Calculated properties

Q: What does PBEsol give for the band of the bend of OH bonded to Hf and Si (mixed with the bend of OH bonded to Hf; Hf-O stretch of OH bonded to Hf; the lower in wavenumber of 2 such; 2 modes per cell) at the reacting site before the step Hf-O-H* + SiMe3(NMe2) → Hf-O-SiMe3* + HNMe2 (earlier: HfCl4 binds at O-H and loses Cl as HCl, then H2O replaces the grafted group's Cl with OH, releasing HCl (three times)) on α-cristobalite SiO2(101) with 4.9 single silanols per nm² (1.6 nm² cell) (remark: not checked against measurements; less sure, as it couples to atoms that were held; rough, from few k-points)?
A: The IR intensity per cell summed over both in-plane directions is 290 km/mol.